First-principles data

Ba7Pd(BO3)6(11-20) surface [R-3, rhombohedral], terminated by half a plane of Ba2O2, with Ba beneath, from the bulk band edges | HSE06 | ionisation energy: 4.64 eV
Sr3Mg2Cu2As4 [P-3m1], (01-11) surface, ending in Sr (out of SrAs) over Cu, As (out of SrAs) and As, from the bulk band edges | HSE06 | ionisation energy: 2.21 eV
Sr2Cu2ZnO2S2 [I4/mmm], (101) surface, ending in ZnO over S, from the bulk band edges | r²SCAN | ionisation energy: 4.36 eV
CuAlGeS4(001) surface [I-4, tetragonal], terminated by 2 S, with CuAl beneath, from the bulk band edges | r²SCAN | ionisation energy: 6.08 eV